First-principles data

At the r2SCAN+rVV10 level, a Pca2_1 HfO₂ (011) slab in vacuum (8 cation layers) (polar axis c, with 1 × (O²⁻ added on the positive face and O²⁻ taken off on the negative face) per 37 Å² cell) (remark: not checked against measurements; includes the effect of the field from its faces' net charge; it may have no barrier to the lower form; only metastable) shows a half the slab's total excess 2D stress along the 5.22 Å lattice vector (tensile positive) of -2.29 N/m, an excess in-plane normal force per unit width per face perpendicular to the 5.22 Å cell edge (positive in tension) of 6.00 N/m and an unsigned excess shear stress τ per film face along the cell's 5.22 Å side of 0.04 N/m.